Simulation summary

[ωB97M-V//ωB97X-D3(BJ)] reaction SbCl5(g) + e⁻ → SbCl4⁺(g) + Cl⁻(g) + e⁻ (remark: not checked against measurements): thermochemical threshold energy at 0 K = 7.00 eV
[HSE06 on r2SCAN geometries] amorphous oxide with a metal composition of In:Ga:Zn = 5:1:6, O atom (bonded to 2 In and 2 Zn; 2.83 Å from the defect) at interstitial H (charge -1; as a hydroxyl; nearest metals Zn at 2.4 Å, Zn at 2.5 Å, In at 2.6 Å, In at 2.6 Å and In at 3.1 Å) (remark: such values missed their lab check; a learned potential made the glass; it may ionize in a larger cell; metals trap two of the electrons, and in HSE06 such forms are almost never as stable as charge +1; includes a lasting rearrangement of the glass): quadrupole coupling C_Q of ¹⁷O = -3.94 MHz
[r2SCAN + T-matrix and Boltzmann transport] beta-Si3N4 (P63/m), S on N's site, 2c (on the threefold axis) N site, charge +1, no free-carrier scattering, 1e20 defects/cm³, averaged over directions (remark: this method missed its lab check on dopants that give free carriers; the defect's scattering is probably a little low; this method makes the pure crystal's conductivity far too high): lattice thermal conductivity at 300 K (with only the defect's force-constant change) = 144 W/(m K)
[r2SCAN+rVV10] Pd_S in free-standing monolayer 1T-SnS2 (remark: a further charge may be stable): most stable charge with Fermi level in mid gap = 0.00 e
[DFT (PBEsol)] Mo vacancy on Si-terminated A15 Mo3Si(111), ideal cut, lowest-energy termination (remark: not checked against measurements; this ideal face wouldn't be stable in equilibrium): effective formation energy (against the bulk, stoichiometric crystal at 300 °C) = 0.31 eV
[r2SCAN+rVV10 on rev-vdW-DF2 geometries] single Cs atom on freestanding pristine monolayer 1H-NbS2 (remark: this method missed its lab check; noisy, as this method makes the sheet falsely magnetic): binding energy (at its deepest site, against the free atom, positive if bound) = 3.87 eV, energy relative to the free atom (at the transition state for passing through) = 10.91 eV
[a collision-limit estimate on ωB97M-V//PBE0-D3(BJ) with Lindemann falloff] gas-phase reaction Sc(N(CH3)2)3 → Sc(N(CH3)2)2 + N(CH3)2 (remark: not checked against measurements): log10 of an upper bound on the rate constant in s⁻¹ (300 °C, in 100 Pa of N2) = -13.4
[ωB97M-V/C-PCM//B3LYP-D4] aqueous-phase scission of the niobium–oxygen bond in NbO(OH)2-ONbO(OH)2 (a molecular model for Nb2O5) by the OH⁻ ion, 3 further explicit waters, etchant at 1 mol/L, hydrolysis (remark: this method missed its lab check; includes the metal's uptake of water; the metal may hold too few waters; forms with a further bridge, which can be much lower, were left out): Gibbs energy of the reactant complex relative to the separated reactants (25 °C) = -120.1 kJ/mol, Gibbs energy of the transition state relative to the separated reactants (Nb-O breaks, 25 °C) = -49.3 kJ/mol, Gibbs energy of the product complex relative to the separated reactants (25 °C) = -43.8 kJ/mol
[RPBE//rev-vdW-DF2] CH3NH2 adsorbed on Mo(110) (remark: the same calculation in rev-vdW-DF2 missed its lab check on binding energies): harmonic free energy of adsorption at 10 Pa (200 °C) = 0.57 eV, harmonic free energy of adsorption at 10 Pa (300 °C) = 0.81 eV, harmonic free energy of adsorption at 10 Pa (400 °C) = 1.05 eV
[rev-vdW-DF2] atomic N adlayer on Ir(111), 1.03 nm² cell: mean formation energy per adsorbate (13.6 per nm², against N2(g)) = 0.70 eV, mean formation energy per adsorbate (15.5 per nm², against N2(g)) = 0.84 eV
[ωB97X-D3(BJ)] gaseous HfF3(OH), name: trifluoro(hydroxo)hafnium: Hirshfeld charge on the Hf atom = 1.01 e, Hirshfeld charge on each F atom = -0.28 e, Hirshfeld charge on the hydroxo ligand = -0.18 e
[HSE06 hybrid DFT] aluminum nitride, vacancy–hydrogen complex (V_N–H_i), in its lowest form at each charge (remark: not checked against measurements): relaxation volume (charge -2, Fermi level at the valence band top) = 4.5 Å³, relaxation volume (charge -2, Fermi level at the conduction band bottom) = -9.5 Å³, slope of the formation energy with tensile biaxial strain in the (001) plane (charge -2, Fermi level at the valence band top) = -181 meV/%, slope of the formation energy with tensile strain under uniaxial stress along [100] (charge -2, Fermi level at the valence band top, minimum over orientations) = -73 meV/%, slope of the formation energy with tensile strain under uniaxial stress along [100] (charge -2, Fermi level at the valence band top, maximum over orientations) = -53 meV/%